Simulation summary

Calculations on Si<sub>3</sub>Ge (P-4m2) with a substitutional As concentration of 3.8×10²⁰/cm³ (3.12% of Ge lattice sites) (non-SOC calculation, ordered alloy host at its undoped r2SCAN lattice constants, periodic neutral impurity array) with HSE06 on r²SCAN geometries (remark: this method missed its lab check; the sampled k-points may miss some valleys) yield a Fermi level with the valence band maximum set to zero of 1.135 eV, an electron optical effective mass of 0.412 m_0 and a bare plasma energy of 1.12 eV.